DFT results

clean Ru(0001), surface Ru atom (bonded to 9 Ru, and to I of the adsorbate; level with the adsorbate-free surface's top heavy atom; one of 8 alike) beside intact adsorbed HfI4, θ = 0.99 nm⁻² by PBEsol ΔSCF on r2SCAN+rVV10 geometries (remark: its lab check passed, but had no case like this; partly dissociated, with a bond stretched by over 18%) => BE(Ru 3d5/2) relative to the Fermi edge with single-line experimental calibration 279.69 eV, Ru 3d5/2 BE shift from the substrate signal -0.30 eV